Al₃CuAg₂ in P3m1, neutral Cu vacancy, 24-atom supercell / PBE / electronic density of states near the Fermi level (within about 0.4 eV) 0.323 states/eV per atom
L12 TiZn3 in Pm-3m, neutral Ti vacancy, 32-atom cell / PBEsol (remark: doubtful: the average over energy may be far from the value at the Fermi level itself, and can even change the other way) / electronic density of states near the Fermi level (within about 0.4 eV) 0.728 states/eV per atom
PtTe in R-3m, Sb substituting for Pt, 1 out of 14 / PBE / electronic density of states near the Fermi level (within about 0.4 eV) 0.477 states/eV per atom
InSc5N5Sb in P3m1, Mg substituting for Sc (site 5 of 5), 1 in 15 / PBE / electronic density of states near the Fermi level (within about 0.4 eV) 0.163 states/eV per atom
WNbS₄ in Pmmn, neutral W vacancy, 24-atom supercell / PBE / electronic density of states near the Fermi level (within about 0.4 eV) 0.448 states/eV per atom
ReW₆ in C2/m, vanadium substituting for W (next to 2 Re and 6 W), V doping level: 4.17% / r2SCAN+rVV10 / electronic density of states near the Fermi level (within about 0.4 eV) 0.550 states/eV per atom
Al₂NiPt in I4/mmm, neutral Pt antisite on the Ni site, 32-atom supercell / PBEsol / electronic density of states near the Fermi level (within about 0.4 eV) 0.396 states/eV per atom
Pd₄Pt₂Si₃ in Amm2, Sb substituting for Si (next to 5 Pd and 4 Pt), Sb doping level: 8.33% / TPSS / electronic density of states near the Fermi level (within about 0.4 eV) 0.191 states/eV per atom
Sc₅YN₆ in P-3m1, neutral interstitial Li atom, 36-atom supercell / r²SCAN / electronic density of states near the Fermi level (within about 0.4 eV) 0.071 states/eV per atom
MoTaS₂Se₂ in P-6m2, P substituting for S, 1 out of 8 / rev-vdW-DF2 / electronic density of states near the Fermi level (within about 0.4 eV) 0.447 states/eV per atom
Pd₂Co₅ in R-3m, Ni substituting for Co (site 1 of 3), Ni doping level: 20% / PBE / electronic density of states near the Fermi level (within about 0.4 eV) 1.160 states/eV per atom / spin polarization near the Fermi level -68.76 % / total spin moment per cell 8.404 μB / max. atomic spin moment ms 1.883 μB
In₅Ag₄Au₂Sn in Cm / PBEsol / electronic density of states near the Fermi level (within about 0.4 eV) 0.329 states/eV per atom